ferroelectric LiNbO3 [R3c, no. 161], B incorporated on the Li sublattice (B_Li), in the growth that favours it most / r2SCAN with HSE06 band edges (remark: further charges may be stable) / energy of formation for net charge +2 with the electron chemical potential at the VBM: -6.41 eV / energy of formation for net charge +1 with the electron chemical potential at the VBM: -2.27 eV